We ran PBEsol ΔSCF on r²SCAN+rVV10 geometries on an O atom (in a molecule with no bond to the surface; bonded to H and C; accepting 2 H bonds from O, donating an H bond to O) of intact adsorbed tBuOH on amorphous SiO2 with 4.1 OH per nm² (coverage 0.69 per nm²) (remark: its lab check passed, but had no case like this; one small patch, and a learned potential made the glass; the surface is metastable, as it has a lower form) and found that its O 1s BE (vs. E$_{vac}$ of the adsorbate-free surface, one-point calibration to experiment) is 538.74 eV and its O 1s relative binding energy (substrate line set to zero) is 0.58 eV. When the fourth intermediate in the aqueous cleavage of the Si-O bond of SiF3-OSi(NH2)3 (a cluster model of silicon oxynitride) by H3PO4 (3 further explicit waters, etchant at 1 mol/L, associative path; at this point: adduct) is calculated with ωB97M-V/SMD//B3LYP-D4, the Si-O WBO (bond to leaving group) is 0.34, the intrinsic atomic orbital (IAO) charge on the Si center is 1.95 e and the IAO atomic charge on the departing O atom is -0.85 e. We ran PBEsol on HSE06 geometries on a Ga dangling bond (backed by three N) (charge 0; spin moment 1 μB; 0.7 Å into the GaN from the interface at the Ga face (0001) of GaN; nearest its centre are Ga at 0.0 Å, N at 2.0 Å and N at 2.0 Å) in a stack of HfO$_{2}$/GaN(0001) interface (remark: atoms' shifts narrowly missed their lab check; one small model of the interface) and found that its initial-state Ga 2p BE with the defect minus that without it, for one atom 0.0 Å from the defect center is 0.11 eV, its defect-induced N 1s XPS binding energy shift in the initial-state approximation, averaged over 3 atoms located 2.0 Å from the center of the defect is 0.03 eV, its defect-induced Ga 2p XPS binding energy shift in the initial-state approximation, averaged over 2 atoms located 3.1 Å from the center of the defect is 0.01 eV, its defect-induced Ga 2p XPS binding energy shift in the initial-state approximation, averaged over 4 atoms located 3.2 Å from the center of the defect is 0.00 eV, its defect-induced Ga 2p XPS binding energy shift in the initial-state approximation, averaged over 3 atoms located 3.3 Å from the center of the defect is 0.02 eV and its initial-state N 1s BE with the defect minus that without it, for one atom 3.4 Å from the defect center is 0.01 eV. When an O atom (neighbours Ga at 1.88 Å (which has 6 O), In at 2.19 Å (6 O), In at 2.20 Å (6 O)) in amorphous In-Ga-Zn oxide (In:Ga:Zn = 3:2:1) (defect-free, quenched sample 5, 1 eV broadening, energy scale calibrated to ZnO's measured peak) is calculated with r²SCAN with a full core hole (remark: such values missed their lab check; a learned potential made the glass), the leading-edge position of the O K-edge XAS at σ$_{abs}$ = 0.25 Mb is 531.68 eV, the centre of gravity of the oxygen K-edge X-ray absorption spectrum over 528–548 eV is 538.34 eV, the O K-edge XAS peak position (1st of 2 peaks) is 533.7 eV and the energy of the 2nd of 2 peaks in the O K-edge XANES is 536.5 eV. When a Zn atom (bonded to 4 O; 2.84 Å from the defect) at an O vacancy (charge 0; the missing O was bonded to 1 Ga and 3 Zn; nearest metals Zn at 1.4 Å, Ga at 1.7 Å, Zn at 2.5 Å, Zn at 2.7 Å and Zn at 2.8 Å) in amorphous gallium-zinc oxide (1:2 Ga:Zn) is calculated with LAK on r²SCAN geometries (remark: such values missed their lab check; a learned potential made the glass), the QCC C_Q for Zn-67 is -17.9 MHz. We ran r²SCAN on a Zn atom (bonded to 4 O at 1.92 to 2.00 Å) in amorphous gallium-zinc oxide (1:5 Ga:Zn) (non-defective cell, melt-quench realization 5) (remark: such values missed their lab check; a learned potential made the glass) and found that its QCC C_Q for Zn-67 is -12.2 MHz and its quadrupolar asymmetry parameter η$_{Q}$ is 0.41. When substitutional In on the Si site at the Si-core 90° Shockley partial in the basal plane of hexagonal carborundum in P6$_{3}$mc (4H polytype, Burgers vector 1/3⟨1-100⟩, line along ⟨11-20⟩, glide plane (0001), core structure: glide set, with the double-period reconstruction, one defect per 12.3 Å of line) is calculated with r²SCAN (remark: not checked against measurements), the core-site defect level (+1/-1) above bulk E$_{v}$ is 0.71 eV and the charge transition level ε(0/-1) in the bulk, relative to the VBM is 0.22 eV. When an O vacancy near an interface of the HfO$_{2}$/SiO$_{2}$/Si(110) stack (0.5 Å into the amorphous SiO2 from interface 1, the upper (110) face of Si against SiO2, total charge +1, reaction: among the atoms of Si-H-Si, a step that breaks Si-H and forms Si-Si and O-H) is calculated with HSE06 + transition-state theory with a kT/h prefactor (remark: one path at one site in one model; a more direct path may be much lower; more than one step, with one saddle converged; not checked against measurements), the log10 of the ZPE-corrected forward rate constant in s⁻¹ at 125 °C is -5.5 and the log10 of the ZPE-corrected forward rate constant in s⁻¹ at 400 °C is 2.2. When the point defect Sb$_{Hf}$ in ordered Hf$_{0.5}$Zr$_{0.5}$O$_{2}$ in Pc (total magnetic moment 1 μB for q = 0 and 0 μB for q = -1) is calculated with HISS (remark: one charge is never the lowest (negative U); the host also self-traps holes; such values missed their lab check), the spectral width of the emission at T = 0 K (h⁺ capture, initial q = -1) is 0.57 eV. When an extra Rh atom in organosilicate glass (SiCOH) with one methyl group to three Si (charge 0, mean over cells' lowest sites) is calculated with DD-PBE0 on r²SCAN geometries (remark: not checked against measurements; the glass is a bond-switching model), the insertion energy relative to an isolated Rh atom is -1.04 eV. When an In atom (bonded to 5 O; 2.78 Å from the defect) at an O vacancy holding one H (charge +1; as H on metal; the missing O was bonded to 1 In and 3 Zn; nearest metals Zn at 1.9 Å, Zn at 2.3 Å, Zn at 2.5 Å, In at 2.8 Å and Zn at 3.8 Å) in amorphous phase of In-Ga-Zn-O with 2:1:2 cation stoichiometry is calculated with r²SCAN (remark: not checked against measurements; a learned potential made the glass; without the cell's charged background, about 0.2 eV higher per unit of positive charge; with the core hole its sign may differ), the In 1s XPS binding energy shift (initial-state approximation) referenced to the mean of all In sites in the defect-free film is 0.57 eV and the ΔE$_{B}$(In 1s, initial state) with respect to the same site in the defect-free cell is 0.11 eV. We ran PBEsol ΔSCF on r²SCAN geometries on the (B$_{N}$ + H$_{i}$) complex in h-boron nitride in P6$_{3}$/mmc (at the measured lattice, charge -1, atom: B with 1 H at 1.21 Å and 3 B at 1.56 to 1.60 Å, part of the defect) (remark: such values missed their lab check, which had only other elements) and found that its binding-energy shift of the B 1s photoemission peak from its position in the defect-free material is -6.52 eV.